{"compound": "tetragonal Co₂GdGe₂", "space_group": "#139", "method": "r2SCAN+DMFT at 600 K with a fixed double counting, paramagnetic, with an assumed rate for phonons", "remark": "with mostly assumed scattering", "ρ(T = 600 K) calculated within DMFT [μΩ-cm]": 45.3, "paramagnetic DMFT Seebeck coefficient at 600 K [uV/K]": 31}